Simulation summary

According to HISS, N on O's site near the interface of amorphous SiO2 on amorphous InGaZnO4 (1.3 Å into the amorphous InGaZnO4 from interface 1, at a site bonded to 1 Ga + 2 In) (remark: one site in one model; a metastable level in HSE06; includes a wider rearrangement of the stack; not converged with the cell's size; the same calculation in HSE06 missed its lab check) has an Et − Ev (+3/+2), a-InGaZnO₄ of 2.52 eV and an Et − Ev (+2/+1), a-InGaZnO₄ of 2.41 eV.

According to DFT (r2SCAN), N_O defect near the interface between amorphous Al₂O₃ and the amorphous InGaZnO₄ beneath it (at a depth of 5.2 Å in amorphous Al₂O₃ from interface 2, 3-fold coordinated by Al) (remark: one site in one model; one charge is only metastable; a nearby site is lower; a lower state of another sort isn't counted; includes a wider rearrangement of the stack; not converged with the cell's size; an unsure charge correction; the same calculation in HSE06 missed its lab check) has an Et − Ev (+4/+3), a-InGaZnO₄ of 2.12 eV.

According to hybrid DFT (HSE06), a Ga vacancy near the interface of amorphous HfO2 on amorphous InGaZnO4 (1.0 Å into the amorphous InGaZnO4 from interface 1) (remark: one site in one model; a metastable level; the glass itself may hold the carrier; the defect moves or rebonds away from this site; this method missed its lab check) has an Et − Ev (-2/-3), a-InGaZnO₄ of 1.87 eV.